DFT results

| compound | symmetry | method | result |
|---|---|---|---|
| CaCuGa | Imm2 | r2SCAN | ε2 at 3 eV excluding the intraband (Drude) term 8.7; ε2 at 5 eV excluding the intraband (Drude) term 4.8 |
| Mg2Pd3Au4 | C2/m | r2SCAN | Fermi-level DOS projected onto Pd 4d orbitals (per eV per Pd atom) 0.26; Fermi-level DOS projected onto Au 5d orbitals (per eV per Au atom) 0.076 |
| Ba2HgS3 | Pnma | r2SCAN+rVV10 | calculated minimum direct band gap 1.78 eV; calculated band gap in the presence of spin-orbit coupling 1.76 eV |
| Li3MnPu2Se6 | C2/m | r2SCAN | Mn spin moment magnitude (with SOC) 4.42 μB; Pu spin moment magnitude (with SOC) 4.36 μB; net spin magnetic moment including spin–orbit interaction 13.71 μB per formula unit |
| Sc2W3O12 | Pbcn | r2SCAN | conduction-band effective mass 1.50 m0 |
| SnBi3 | R-3m | r2SCAN+rVV10 | perceptual lightness L* 93; colour parameter a* 0.00; b* value -1; metric chroma C*ab 1 |
| SrGa2B2O7 | Cmcm | HSE06 | calculated E_gap 6.02 eV |
| MgFe2PdO6 | R3 | r2SCAN+U | conduction-band effective mass parallel to the ab plane 4.0 m0; electron effective mass along [001] 2.9 m0 |
| TiPdAgIn | F-43m | r2SCAN | Bader volume averaged over Ti sites 11.1 Å^3; Bader volume averaged over Pd sites 20.7 Å^3; Bader volume averaged over Ag sites 19.0 Å^3; Bader volume averaged over In sites 17.6 Å^3 |
| AgSnTeSe4 | Imma | HSE06 | calculated E_gap 0.00 eV |
| Sc8NSe3S3 | R-3m | r2SCAN | S 3p electron count per atom (filled states) 4.7; sulfur 3p band centre (filled states only, Fermi level at zero) -5.69 eV |
| MoNi9Si2 | P4/mmm | r2SCAN | nearest-neighbour bond length d(Ni–Si) 2.43 Å; shortest Ni–Ni bond length 2.46 Å; nearest-neighbour bond length d(Mo–Ni) 2.49 Å |
| Na2Mn2PdO6 | C2/m | r2SCAN+U | hole eff. mass (3° from a) 4.5 m0; hole effective mass along b 20 m0; hole mass 3° off the ab-plane normal 24 m0 |
| AuGaSi | C2/m | r2SCAN | ε2 at 3 eV excluding the intraband (Drude) term 18; ε2 at 5 eV excluding the intraband (Drude) term 6.3 |
| YCo4Si | P-6m2 | r2SCAN | average Bader charge of Y 1.69 e; average Bader charge of Co -0.34 e; average Bader charge of Si -0.33 e |
| Rb4TiO4 | P-1 | r2SCAN | average Bader charge of Rb 0.82 e; average Bader charge of Ti 2.15 e; average Bader charge of O -1.36 e |
| LaCo9Si4 | I4/mcm | r2SCAN | Si 3p electron count per atom (filled states) 3.1; silicon 3p band centre (filled states only, Fermi level at zero) -4.30 eV |
| SrFe4O8 | P-1 | r2SCAN+U | K/G 1.94; longitudinal sound velocity vL 6.01 km s⁻¹; speed of sound (transverse waves) 3.33 km s⁻¹; average sound speed v_avg 3.70 km s⁻¹; Debye temperature 459 K; glass limit of κ_lat 1.2 W/m·K |
| LaNi5B2 | Immm | r2SCAN | nearest-neighbour bond length d(Ni–B) 1.99 Å; nearest-neighbour bond length d(La–B) 2.95 Å |
| YAgMo2O8 | P-1 | r2SCAN | energy spacing of the two uppermost valence bands 0.74 eV |
| TaSnSb | Fddd | r2SCAN | elastic shear modulus 79.1 GPa; Young's modulus 194 GPa; Poisson coefficient 0.23; calculated density 10.6 g/cm^3; bulk modulus B 119 GPa; elastic anisotropy (universal index) 0.03 |
| RhCuZn4 | Cmcm | r2SCAN | optical dielectric constant (real part, 633 nm) -7.1; imaginary permittivity ε″ at 633 nm 13 |
| LaY4As5 | C2/m | r2SCAN+rVV10 | Fermi-level DOS projected onto La 5d orbitals (per eV per La atom) 0.083; Fermi-level DOS projected onto La 4f orbitals (per eV per La atom) 0.021; Fermi-level DOS projected onto Y 4d orbitals (per eV per Y atom) 0.068; Fermi-level DOS projected onto As 4s orbitals (per eV per As atom) 0.00; Fermi-level DOS projected onto As 4p orbitals (per eV per As atom) 0.067 |
| MgSe2 | Pnnm | r2SCAN | energy spacing of the two uppermost valence bands 0.00 eV |